{"formula": "ordered VPtS1.5Se2.5", "sg": "Cm", "case": "tellurium replacing sulfur (site 2 of 3), substituted fraction x = 1/6", "xc": "HSE06+D3(BJ)", "remark": "doubtful: it includes the strain energy of another functional's geometry", "substitution energy [eV]": 0.88}
{"formula": "LaCu2SnSb", "case": "(110) thin film, ~9 Å thick ({100} of the parent tetragonal lattice), outermost Cu replaced by Au", "xc": "DFT (r2SCAN)", "work function [eV]": 3.99}
{"formula": "WTi2O6", "sg": "C222", "case": "Sc substituting for W, 1 in 4", "xc": "hybrid DFT (HSE06)", "remark": "doubtful: it includes the strain energy of another functional's geometry", "substitution energy [eV]": -6.96}
{"formula": "Y2IrSi(0 1 0)", "sg": "Amm2", "case": "10.3 Å slab", "xc": "DFT (PBEsol)", "work function [eV]": 3.66}
{"formula": "Rb3As2(1 1 0)", "sg": "C2/c", "case": "6.3 Å slab", "xc": "MACE-MPA-0 (machine-learned potential)", "surface energy [J/m²]": 0.09}
{"formula": "RbKCdO2(1 1 0)", "sg": "I4mm", "case": "8.5 Å slab", "xc": "hybrid DFT (HSE06)", "electron affinity [eV]": 1.77}
{"formula": "CdHg2SeTe2", "sg": "I-4m2", "case": "aluminum replacing cadmium, substituted fraction x = 1/5", "xc": "hybrid DFT (HSE06)", "remark": "doubtful", "substitution energy [eV]": 0.55}
{"formula": "Hf2Zr2CN(1 0 0)", "sg": "Cmmm", "case": "11.3 Å slab", "xc": "hybrid DFT (HSE06)", "work function [eV]": 3.45}
{"formula": "TiAgAl3", "sg": "R3m", "xc": "DFT (LDA)", "density of states within about 0.4 eV of the Fermi level [states/eV per atom]": 0.577}
{"formula": "4H-germanium", "case": "substitutional iridium (site 2 of 2), substituted fraction x = 1/32", "xc": "DFT (r2SCAN)", "calculated gap between filled and empty levels [eV]": 0.000}
{"formula": "vanadium", "case": "(111) thin film, t ≈ 8 Å, outermost V atoms replaced with Ta", "xc": "DFT (PBEsol)", "work function [eV]": 3.44}
{"formula": "Ti2V10Cr3Mo", "sg": "Pmmm", "xc": "PET-OMat-S (machine-learned potential)", "bulk modulus [GPa]": 170}
{"formula": "La2GeS5", "sg": "Pbam", "case": "neutral sulfur self-interstitial, 32-atom host supercell", "xc": "DFT (r2SCAN)", "largest shift of a host atom [Å]": 0.570}
{"formula": "LaAl3Si", "sg": "I4mm", "case": "Ge substituting for Al (5-fold site), 1 in 15", "xc": "DFT (r2SCAN)", "lattice constant a [Å]": 4.249, "lattice constant c [Å]": 11.13, "mean distance from the doped site to its 5 nearest neighbours [Å]": 2.630, "change in volume per atom [%]": -0.173}
{"formula": "RuRhCo", "sg": "I4mm", "case": "neutral antisite cobalt on the rhodium sublattice, 27-atom host supercell", "xc": "DFT (PBEsol)", "density of states within about 0.4 eV of the Fermi level [states/eV per atom]": 1.350, "spin polarisation near the Fermi level [%]": -4.24, "net spin moment of the cell [μB]": 9.076, "largest spin moment on one atom [μB]": 0.991}
{"formula": "In2GaAl4As7", "sg": "R3m", "case": "neutral gallium self-interstitial, 42-atom supercell, elemental reference states", "xc": "DFT (PBEsol)", "remark": "doubtful: it relaxed to a cell whose proportions differ from the given one's by over 8%", "formation energy [eV]": 2.29}
{"formula": "PbSn4SeTe4(1 0 0)", "sg": "I4/mmm", "case": "6.6 Å slab", "xc": "DFT (PBEsol)", "surface energy [J/m²]": 0.49}
{"formula": "ordered In0.75Ga0.25Te0.125Se0.875", "sg": "Cm", "case": "isolated sheet, 2L", "xc": "HSE12", "calculated band gap [eV]": 2.07}
{"formula": "KZnP(11-20)", "sg": "P63/mmc", "case": "8.1 Å slab", "xc": "DFT (PBEsol)", "ionization energy [eV]": 3.85}
{"formula": "SrZrPdTe3(0 1 0)", "sg": "P21/m", "case": "8.2 Å slab", "xc": "revTPSS", "ionization energy [eV]": 4.42}
{"formula": "CoAuIn3", "sg": "P3m1", "xc": "r2SCAN+SOC", "density of states within about 0.4 eV of the Fermi level [states/eV per atom]": 0.380}
{"formula": "ScHfAl4", "sg": "F-43m", "case": "neutral antisite scandium on the aluminum sublattice, 48-atom host supercell", "xc": "BEEF-vdW", "density of states within about 0.4 eV of the Fermi level [states/eV per atom]": 0.486}
{"formula": "ordered Hf2.5Ti0.5CN2", "sg": "P-3m1", "case": "neutral vacancy on the nitrogen sublattice (site 2 of 2), 36-atom host supercell", "xc": "r2SCAN+SOC", "density of states within about 0.4 eV of the Fermi level [states/eV per atom]": 0.262}
{"formula": "V2CS", "sg": "R-3m", "case": "iodine replacing sulfur, substituted fraction x = 1/7", "xc": "DFT (LDA)", "density of states within about 0.4 eV of the Fermi level [states/eV per atom]": 0.699}
{"formula": "MgPtIn", "case": "(100) film, about 14 Å thick", "xc": "hybrid DFT (HSE06)", "calculated band gap [eV]": 0.00}
{"formula": "Ga4BP5", "sg": "R3m", "xc": "r2SCAN+SOC", "remark": "doubtful: it includes the strain energy of another functional's geometry", "formation energy [eV per atom]": -0.36}
{"formula": "Zr3NbC4", "sg": "Cmmm", "case": "neutral vacancy on the zirconium sublattice (site 1 of 2), 32-atom supercell, elemental reference states", "xc": "r2SCAN+SOC", "formation energy [eV]": 7.64}
{"formula": "Cd3O2Cl2", "sg": "P21/c", "case": "(001) surface, 8.9 Å film", "xc": "DFT (PBEsol)", "calculated band gap [eV]": 1.74}
{"formula": "ordered Hf0.5Zr0.25Ti0.25Se2", "sg": "P1", "case": "neutral vacancy on the selenium sublattice (site 6 of 8), 24-atom host supercell", "xc": "rVV10", "remark": "doubtful: it relaxed to a cell whose proportions differ from the given one's by over 8%", "density of states within about 0.4 eV of the Fermi level [states/eV per atom]": 0.446}
{"formula": "HfSnSe4", "sg": "P21/m", "xc": "r2SCAN+D3(BJ)", "volume [Å³ per atom]": 25.9}
{"formula": "Ti4GaC2Se", "sg": "P-6m2", "xc": "PET-MAD-S 1.6 (machine-learned potential)", "elastic constant C44 [GPa]": 126.9, "Poisson's ratio (Hill average)": 0.184, "longitudinal speed of sound in a polycrystal [km/s]": 7.210, "transverse speed of sound in a polycrystal [km/s]": 4.488, "elastic Debye temperature [K]": 617.4}
{"formula": "chalcostibite CuSbS2", "sg": "Pnma", "case": "Ti substituting for Cu, 1 in 8", "xc": "DFT (PBEsol)", "remark": "doubtful", "net spin moment of the cell [μB]": 0.407, "largest spin moment on one atom [μB]": 0.219}